{"formula": "Fd-3m LiZn(111) on Fm-3m MgS(100)", "xc": "r2SCAN+rVV10", "remark": "this method failed a lab check: work of separation", "work of separation [J m⁻²]": 0.59}
{"formula": "cubic HfO2(110) on top of Sr3GeO(100)", "xc": "r2SCAN+rVV10", "work of separation [J m⁻²]": 1.22, "closest atomic contact across the interface [Å]": 2.46, "dipole potential step across the interface [eV]": 0.18}
{"formula": "Al3Sc(111)/Sc-ended aluminium diboride-structured ScB2(0001) interface", "xc": "r2SCAN+rVV10", "work of separation [J m⁻²]": 2.71, "work of adhesion W_ad (at most 2γ_metal) [J m⁻²]": 2.71, "Young contact angle θ_Y [°]": 36, "interfacial separation [Å]": 2.62}
{"formula": "Cu(100) on top of t-HfO2(001)", "xc": "r2SCAN+rVV10", "remark": "this method failed a lab check: work of separation", "work of separation [J m⁻²]": 1.08}